## 2H-Se₂W (space group P6₃/mmc, No. 194)
optB88-vdW results
lowest optical phonon at the zone centre (negative if imaginary): 21.33 cm⁻¹

## cubic BaZrO3 (space group Pm-3m), on the lattice of SrZrO3
PET-OMAD-S (machine-learned potential) results
lowest optical phonon at the zone centre (negative if imaginary): 108.2 cm⁻¹

## Au₄GeIn (space group R3, No. 146)
PET-OMAD-S (machine-learned potential) results
lowest optical phonon at the zone centre (negative if imaginary): 40.98 cm⁻¹

## BrCs₂PRb₂ (space group R-3m, No. 166)
PBE results
lowest optical phonon at the zone centre (negative if imaginary): 32.12 cm⁻¹

## B₂Co₃Zr (space group P6/mmm, No. 191), uniaxial [11-20] strain of +2%
PET-OMAD-S (machine-learned potential) results
lowest optical phonon at the zone centre (negative if imaginary): 144.8 cm⁻¹

## Li2PbPAs (space group P4mm)
PET-OMAD-S (machine-learned potential) results
lowest optical phonon at the zone centre (negative if imaginary): 52.13 cm⁻¹

## Ag₃Ni (space group P4/mmm, No. 123)
PET-OMat-S (machine-learned potential) results
lowest optical phonon at the zone centre (negative if imaginary): 88.18 cm⁻¹

## LiO₆RbTa₂ (space group R32, No. 155)
PBE results
lowest optical phonon at the zone centre (negative if imaginary): -191.8 cm⁻¹